Computed values

Q: What does HISS give for the H–H complex (Hᵢ–Hᵢ) in monoclinic HfO₂ (μ_tot(q = -1) = 1 μB, μ_tot(q = -2) = 0 μB, q = -1 in a metastable atomic configuration) (remark: one charge is never the lowest (negative U); it has rearranged away from the named sites; the pair isn't bound at some charges; such values missed their lab check)?
A: The emission FWHM at 0 K for electron capture in charge state -1 is 0.61 eV.

Task: estimate the DFT (r2SCAN) result for the H–Ge complex (Hᵢ–Ge_Si) in diamond cubic Si (space group Fd3̄m) (total magnetic moment 0 μB for q = +1 and 1 μB for q = 0) (remark: one charge is never the lowest (negative U); such values missed their lab check).
Answer: emission FWHM at 0 K for electron capture in charge state +1 0.07 eV and emission FWHM at 0 K for hole capture in charge state 0 0.07 eV

Task: estimate the DD-r²SCAN result for a K substitutional on Ga (K_Ga) in wurtzite GaN (space group P6₃mc) (total magnetic moment 0 μB for q = +2 and 1 μB for q = +1) (remark: the spin is unsure; may be a broken-symmetry spin state; such values missed their lab check).
Answer: emission FWHM at 0 K for electron capture in charge state +2 0.36 eV

Task: estimate the DFT (r2SCAN) result for a Te substitutional on O (Te_O) in monoclinic O₂Zr (space group P2₁/c) (O site, CN = 3 (Zr), d_avg = 2.09 Å, M = 1 μB (q = +1), 0 μB (q = 0)) (remark: it has rearranged away from the named sites; one charge is never the lowest (negative U); such values missed their lab check).
Answer: emission FWHM at 0 K for electron capture in charge state +1 0.48 eV

Task: estimate the DD-r²SCAN result for the H–Hf complex (Hᵢ–Hf_Si) in quartz (O₂Si) (space group P3₂21) (total magnetic moment 0 μB for q = +1 and 1 μB for q = 0) (remark: one charge is never the lowest (negative U); such values missed their lab check).
Answer: emission FWHM at 0 K for electron capture in charge state +1 0.59 eV and emission FWHM at 0 K for hole capture in charge state 0 0.66 eV

Q: What does DFT (r2SCAN) give for a Fe substitutional on Al (Fe_Al) in alpha-Al₂O₃ (space group R3̄c) (total magnetic moment 3 μB for q = +2 and 2 μB for q = +1) (remark: such values missed their lab check)?
A: The emission FWHM at 0 K for electron capture in charge state +2 is 0.66 eV.

Task: estimate the hybrid DFT (HSE06) result for Y on Si's site in beta-Si3N4 (space group P63/m) (net spin 2 μB at charge +1 and 1 μB at charge 0) (remark: it has rearranged away from the named sites; such values missed their lab check).
Answer: emission FWHM at 0 K for electron capture in charge state +1 0.62 eV

Task: estimate the hybrid DFT (HSE06) result for a vacancy of C next to a vacancy of C in 4H-SiC (space group P63mc) (on the hexagonal site of C and the quasi-cubic site of C, net spin 0 μB at charge +2 and 1 μB at charge +1) (remark: such values missed their lab check).
Answer: emission FWHM at 0 K for electron capture in charge state +2 0.39 eV and emission FWHM at 0 K for hole capture in charge state +1 0.39 eV

Q: What does hybrid DFT (HSE06) give for a Ga vacancy defect (v_Ga) in beta-Ga₂O₃ (space group C2/m) (at the Ga site with 4 O neighbors (average distance 1.84 Å), spin moment 1 μB in the 0 charge state and 2 μB in the -1 charge state, with the 0 charge state in a metastable structure) (remark: one charge is never the lowest (negative U); may be a broken-symmetry spin state; such values missed their lab check)?
A: The emission FWHM at 0 K for electron capture in charge state 0 is 0.61 eV.

Q: What does DD-r²SCAN give for a Fe substitutional on In (Fe_In) in cubic In₂O₃ (at the In site with 6 O neighbors (average distance 2.18 Å), spin moment 3 μB in the +2 charge state and 4 μB in the +1 charge state, with the +1 charge state in a metastable structure) (remark: such values missed their lab check)?
A: The emission FWHM at 0 K for electron capture in charge state +2 is 0.48 eV.